First-principles data

We ran r²SCAN on Zn_Si at the Σ11 (113)[1-10] symmetric tilt grain boundary in CaF2-type CoSi₂ (Si substitutional site, 1.6 Å off the boundary plane, 1 solute/0.94 nm²) (remark: not checked against measurements) and found that its energy change on moving the solute from a substitutional site in bulk CoSi₂ to the segregation site is -0.89 eV.